First-principles data

- tetragonal FeRh₂Al₄ (#139): r²SCAN-L theoretical energy gap 0.00 eV
- monoclinic Cd₂Ge₃O₈ (#12), uniaxial strain ε = -2.4% along [100]: PBEsol m_e* 0.24 m_e
- orthorhombic ZrTi₂C₃ (#71): PBEsol density of states within about 0.2 eV of the Fermi energy 0.153 states/eV per atom
- orthorhombic GaBPAs (#25): PET-MAD-S 1.6 (machine-learned potential) mean atomic volume 16.7 A^3/atom